With ωB97M-V/C-PCM//B3LYP-D4 with no outer waters, we obtain for the aqueous equilibrium [HfF3(OH)(H2O)2] + HF ⇌ [HfF4(H2O)2] + H2O (remark: not checked against measurements, and ωB97M-V/SMD's mean absolute error on binding constants is 8.1 log units) a common logarithm of the reaction equilibrium constant at 25 °C of 9.6.
With ωB97M-V//PBE0-D3(BJ), we obtain for the gas-phase reaction MoO2Br2 + H2 → MoO2HBr + HBr (remark: not checked against measurements) a ΔrH(298 K) of 117.8 kJ mol⁻¹, a reaction Gibbs energy, Δ<sub>r</sub>G, at T = 298 K and p = 1 bar of 107 kJ mol⁻¹, a reaction Gibbs energy, Δ<sub>r</sub>G, at T = 500 K and p = 1 bar of 100 kJ mol⁻¹ and a reaction Gibbs energy, Δ<sub>r</sub>G, at T = 700 K and p = 1 bar of 94 kJ mol⁻¹.
With PBEsol, we obtain for the (110)/(110) interface of body-centered cubic tungsten and Os<sub>2</sub>Al<sub>3</sub>-type Ru<sub>2</sub>Al<sub>3</sub> (bottom-to-top order, 13:3 surface-cell match, maximum strain 2%, 1° twist between close-packed rows of successive crystals) (remark: the same calculation in r2SCAN missed its lab check; an idealized interface) a W<sub>ad</sub> (Ru<sub>2</sub>Al<sub>3</sub> on W) of 4.63 J/m^2.
Calculations on RuO4 adsorbed on a-Al<sub>2</sub>O<sub>3</sub> (F coverage: 7.2 nm⁻²) (supercell area of 1.11 nm²) with optB88-vdW//r²SCAN+rVV10 (remark: not checked against measurements; one patch of a glass that a learned potential made; the slab has a lower form) yield an adsorption energy for molecular (undissociated) adsorption, negative if favorable of -0.90 eV.
Calculations on Zr<sub>4</sub>Al<sub>3</sub> intermetallic (space group P6/mmm) (no grain boundaries, completely diffuse surface scattering, orientation average) with r²SCAN + spin-orbit coupling + a Boltzmann size-effect model (remark: not checked against measurements; its bulk resistivity comes from a calculation that missed its lab check) yield a 295 K resistivity of a 5 nm-thick film of 44.8 micro-ohm cm, a 295 K resistivity of a 10 nm-thick film of 34.8 micro-ohm cm, a 295 K resistivity of a 20 nm-thick film of 29.6 micro-ohm cm and a 295 K resistivity of a 50 nm-thick film of 26.6 micro-ohm cm.
With ωB97M-V//ωB97X-D3(BJ), we obtain for the gas-phase dissociative ionization e⁻ + W(O)Me → WO + CH3⁺ + 2 e⁻ (remark: not checked against measurements; a ground state's spin is unsure) a thermochemical reaction threshold ΔE(0 K) of 12.40 eV.
With HSE06 on r²SCAN geometries, we obtain for an O atom (bonded to 1 In and 3 Zn; 3.24 Å from the defect) at interstitial H (charge +1; as a hydroxyl; nearest metals Zn at 2.2 Å, Zn at 2.5 Å, Zn at 2.5 Å, In at 2.7 Å and Zn at 3.1 Å) in amorphous InGaZnO_x (In/Ga/Zn molar ratio 1/1/2) (remark: such values missed their lab check; a learned potential made the glass) a nuclear quadrupole coupling constant C_Q of ¹⁷O of 1.01 MHz.
Calculations on MoO(C6H6) adsorbed on Mo(111) with rev-vdW-DF2 yield a q<sub>Bader</sub>(ads) of -1.30 e, an adsorption-induced work function shift Δφ for a surface area of 1.2 nm² per adsorbate of -0.24 eV and a highest harmonic vibrational frequency of the adsorbate of 3099 cm⁻¹.
Calculations on the reaction SiMe3(NMe2) → C5H14NSi* + H* (by C-H scission; SiMe3(NMe2) = (dimethylamino)trimethylsilane) on pristine Ru(0001) (surface cell area 1.01 nm², p = 10 Pa) with transition-state theory on r²SCAN+rVV10 (remark: this method missed its lab check on sticking probabilities) yield an Arrhenius activation energy E<sub>a</sub> with the adsorbed state as initial state, T = 250 °C of 0.18 eV, a log10 of the prefactor of the reaction from the adsorbed state in s⁻¹ at 250 °C of 12.0, a base-10 logarithm of the unimolecular rate constant from the adsorbed state in s⁻¹ at 250 °C of 10.2, a common logarithm of the rate coefficient for the reverse process (per second) at 250 °C of 2.9 and a log10 of the reactive sticking probability at 250 °C of 0.0.
With r²SCAN+rVV10, we obtain for the reaction B2H6(g) → BH3* + BH3(g) (dissociative adsorption) at the two atoms of one dimer (bare Si and bare Si) on Br/Si(001)-(2×1), Br-covered everywhere but the reaction site (surface supercell of 2.36 nm²) (remark: the saddle covers only part of the step) a zero-point correction to E<sub>a</sub> from the adsorbed state of -0.06 eV and a ΔZPE of the transition state relative to the separated reactants of -0.03 eV.
Calculations on the BN/In<sub>2</sub>Te<sub>3</sub> heterobilayer with polar α-In<sub>2</sub>Se<sub>3</sub>-type In<sub>2</sub>Te<sub>3</sub> (√3×√3 on 1×1 cells, rotated by 30°, the polar layer strained to fit, the polar layer's dipole towards BN, which lies on its fourfold side) with rev-vdW-DF2 (remark: not checked against measurements) yield a VBM energy with the top-side vacuum level set to zero of -4.599 eV and a conduction band edge E<sub>c</sub> relative to the vacuum level on the upper side of -3.989 eV.
With rev-vdW-DF2, we obtain for TiCl<sub>4</sub>(ads) → TiCl<sub>3</sub>(ads) + Cl(ads) on Al-terminated Al<sub>3</sub>Ti(110) (remark: this method puts whole depositions too far uphill) a ΔE of reaction with adsorbates at infinite separation of 0.41 eV.
With r²SCAN with HSE06 band edges, we obtain for Mn on Ge's site in diamond-cubic Ge (space group Fd-3m) (in the growth that favours it most, with chemical potentials relative to the elements of -0.45 eV for Mn and 0 eV for Ge) (remark: an unsure finite-size correction; not checked against measurements) a defect formation energy of the -1 charge state for E<sub>F</sub> at the valence band edge of 1.76 eV, a defect formation energy of the -2 charge state for E<sub>F</sub> at the valence band edge of 2.59 eV and a ΔH<sub>f</sub> (E<sub>F</sub> = E<sub>VBM</sub> + E<sub>g</sub>/2) of 1.38 eV.
With ωB97M-V/SMD//B3LYP-D4, we obtain for the HF-assisted Si-O hydrolysis step in aqueous etching of SiO<sub>2</sub> (modeled by the Si(OSiH<sub>3</sub>)<sub>2</sub>(OH)-OSiH<sub>3</sub> cluster) (3 additional explicit H₂O, etchant at 1 mol L⁻¹, associative reaction path) (remark: this method missed its lab check) an effective activation Gibbs energy at 25 °C (maximum rise above the lowest preceding minimum, reactants included) of 87.3 kJ mol⁻¹, a log10(k<sub>Eyring</sub>/s⁻¹) per bond at 25 °C with 1 mol/L etchant of -2.5 and a dilute-limit log k at 25 °C (k = second-order Eyring rate constant per bond in M⁻¹ s⁻¹) of -2.5.
With HISS, we obtain for an O<sub>N</sub> center in BN (boron nitride) (space group F-43m) (total magnetic moment 1 μB for q = 0 and 0 μB for q = -1) (remark: one charge is never the lowest (negative U); such barriers missed their lab check, and real ones can be far lower) an E<sub>b</sub>,n (classical, CC diagram, q = 0 before capture) of 0.31 eV, a Marcus activation energy for electron capture by the defect in charge state 0 of 0.14 eV and a Marcus barrier height for hole trapping at the defect with charge -1 of 2.35 eV.
With HSE06-D3(BJ)//r²SCAN+rVV10, we obtain for the reaction O-HfCl3* + H2O → O-HfCl2(OH)* + HCl (co-reactant's ligand exchange; following O-H* + HfCl4 → O-HfCl3* + HCl; the grafted Hf is bonded to one O and one OH of the surface) on α-cristobalite SiO<sub>2</sub>(101) with 4.9 single Si-OH groups per nm² (surface supercell of 1.63 nm²) (remark: not checked against measurements) a precursor-state adsorption energy before reaction (negative = bound) of -0.95 eV, an energy change on going from the separated reactants to the separated products of 0.32 eV, a reaction energy ΔE, separated reactants → separated products, at the most favorable site found of 0.26 eV, an energy of the adsorbed products relative to the separated reactants, before desorption of 0.10 eV and a product desorption energy of 0.22 eV.